First-principles data

[r2SCAN] BaMg2Bi2 [P-3m1]: calculated widest gap near the Fermi level = 1.017 eV, calculated gap between filled and empty levels = 1.017 eV